Calculated properties

- reaction Rh(EtCp)(chd)(g) + 57/2 N2O(g) → Rh(s) + 13 CO2(g) + 6 H2(g) + 57/2 N2(g) + 5/2 H2O(g), chd: 1,3-cyclohexadiene: CCSD(T) with measured sublimation enthalpies reaction enthalpy at 298 K -86.38 eV
- BSG oxide with a 4:15 B-to-Si atomic ratio (simulation cell Si30B8O72), reaction Si-O + H2O → Si-OH + H-O of one molecule with one Si-O bond, at one 1.62 Å bond picked as typical, with the attacked Si bonded to 4 O, and the leaving O to 2 Si at an angle of 136° to the bond: r²SCAN on r²SCAN+rVV10 geometries (remark: barely checked against measurements; the glass is a bond-switching model; probably about 0.2 eV too low, to judge by coupled cluster on molecules; the highest of 2 saddles) transition-state energy relative to the gas-phase molecule and pristine glass 1.44 eV, activation barrier ΔE‡ referenced to the molecule's most stable precursor state at the bond 1.34 eV
- Al3Sc (Pm-3m), L12 structure, in tension along [100], other stresses relaxed: r²SCAN (remark: past the first instability in r2SCAN) volumetric strain at a tensile strain of 15% 10.3 %, volumetric strain at a tensile strain of 17.5% 12.0 %, volumetric strain at a tensile strain of 20% 13.9 %, volumetric strain at a tensile strain of 22.5% 15.9 %, volumetric strain at a tensile strain of 25% 17.8 %, volumetric strain at a tensile strain of 27.5% 19.6 %
- clean (110) surface of tungsten in comparison with amorphous SiO2 bearing 4.1 OH per square nanometer, initial uptake of MoOCl4 after the inhibitor bis(dimethylamino)dimethylsilane (100 Pa; a layer with a one-molecule gap in each cell wherever it stays), precursor at 10 Pa: transition-state theory on optB88-vdW//r²SCAN+rVV10 (no better than guessing on published processes) (remark: r2SCAN+rVV10 missed its lab check on sticking probabilities; first steps on ideal surfaces, not a film's selectivity; one patch of a glass that a learned potential made; the slab has a lower form; this approach missed its lab check on selectivity; uptake on W(110) may be too high) log10(R_W(110)/R_SiO2) for uptake at 250 °C 4.8
- bixbyite In2O3 (Ia-3), N–N complex (N_O–N_O), charge +1, spin 1/2, about C2 symmetry, nucleus: In with 5 O at 2.17 to 2.20 Å and 1 N at 2.28 Å, 2.28 Å from the atom with the most spin, mean of 2 alike: PBEsol on HSE06 geometries (remark: rough, as it's sensitive to the k-mesh; the isotropic part lacks core polarization) indium-115 isotropic HFC constant -25.2 MHz, anisotropic ¹¹⁵In hyperfine interaction constant b (A∥ = a + 2b) 4.99 MHz
- gaseous BCl3(SMe2), name: trichloro(dimethyl sulfide)boron: binary-encounter-Bethe (BEB) theory on Hartree-Fock orbitals with an ωB97M-V threshold (remark: not checked against measurements) electron-impact total ionization cross section (TICS) at 12 eV 0.518 Å², electron-impact total ionization cross section (TICS) at 15 eV 2.64 Å², electron-impact total ionization cross section (TICS) at 20 eV 7.17 Å², electron-impact total ionization cross section (TICS) at 30 eV 13.7 Å², electron-impact total ionization cross section (TICS) at 50 eV 19.0 Å², electron-impact total ionization cross section (TICS) at 70 eV 20.0 Å²
- the gas-phase dissociation Al(CH2SiMe3)Cl2⁺ (rearranged) → AlCl2 + CH2SiMe3⁺ (rearranged): ωB97M-V//ωB97X-D3(BJ) (remark: not checked against measurements) energy of dissociation at 0 K 1.05 eV
- SiCl2N(CH3)2* ⟶ SiClN(CH3)2* + Cl* at the Si-terminated (011) facet of RhSi (MnP structure type, lattice constants b < a < c): harmonic transition-state theory on RPBE//rev-vdW-DF2 decadic logarithm of the forward rate coefficient in s⁻¹ at 200 °C 10.2, decadic logarithm of the forward rate coefficient in s⁻¹ at 300 °C 10.7, decadic logarithm of the forward rate coefficient in s⁻¹ at 400 °C 11.0, log10 of the site-normalized backward rate constant in s⁻¹ at unit coverages, 300 °C 5.3
- a-InGaZnO4, In atom (bonded to 6 O at 2.06 to 2.34 Å), defect-free, quenched sample 4: LAK on r²SCAN geometries (remark: such values missed their lab check, which had only other elements; a learned potential made the glass) quadrupole coupling constant C_Q of ¹¹⁵In -261 MHz
- H interstitial near the SiO2/Si(001) interface (model 2), 0.4 Å into the Si from interface 2, bonded to 2 Si at charge +1, bonded to 1 Si at charge -1: HSE (remark: one site in one model; its depth differs with its charge; this method missed its lab check) U_eff = E(q+1) + E(q−1) − 2E(q) at q = 0 -0.15 eV
- V_S–V_S (adjacent, same plane) in free-standing 1T-ZrS2 monolayer: r²SCAN+rVV10+SOC (remark: a shallow level, mostly set by the cell's size; depends on the cell's size; an unsure charge correction; such values missed their lab check) ε(2+/+) − Ev 0.98 eV, Ec − ε(2+/+) 0.51 eV, ε(+2/+1) − E_vac -5.78 eV
- dissociative electron attachment to gas-phase PbOCl2 yielding PbCl2⁻ + O: PBE0-D3(BJ)//ωB97X-D3(BJ) (remark: not checked against measurements) thermodynamic threshold (T = 0 K) -0.93 eV